Computed values

Crystal; Symmetry; Case; Functional; Remark; Result; experimental value
hexagonal TaCuS2; P6_3mc, #186; +1.5% biaxial strain in the (0001) plane; DFT-PBE; -; strain perpendicular to the (0001) plane -0.989 %; -
trigonal CdHfNSb; P3m1, #156; -; PET-OMat-S (machine-learned potential); -; minimum optical phonon frequency ω_min at the Γ point (imaginary modes negative) 52.29 cm-1; -
cubic AlN; F-43m, #216; -2% biaxial strain in the (111) plane; DFT-PBE; doubtful; hole conductivity effective mass (directional harmonic mean) 0.669 m0; -
Al2Cu; C2/m; +0.5% biaxial strain in the (001) plane; DFT (r2SCAN); -; "unit-cell parameter a 13.88 Å; lattice parameter b 2.785 Å; cell parameter along the c axis 4.620 Å; calculated density 4.583 g/cc; mean distance to the closest neighbouring atom 2.615 Å; minimum distance from Al to its nearest neighbors 2.603 Å"; unstrained Al2Cu (θ, I4/mcm): density 4.36 g/cm³
tetragonal ordered AlAs0.5Sb0.5; P-4m2, #115; -; GW (G0W0 from PBE); -; calculated lowest direct band-gap energy E_dir 1.366 eV; -
tetragonal SnWO5; I4mm, #107; -; MACE-MPA-0 (machine-learned potential); -; volume 19 Å³ per atom; -
θ-Al2O3; -; +1.6% uniaxial strain along [010], other dimensions held; DFT (LDA); -; average electron effective mass 0.38 m0; -
hexagonal Pd2CuSn; P-6m2, #187; on the lattice of Au2CuSn; rev-vdW-DF2; -; "density of states N(E) averaged over approximately EF ± 0.2 eV 0.546 states/eV per atom; ⟨vF⟩ 5.489 10⁵ m/s"; -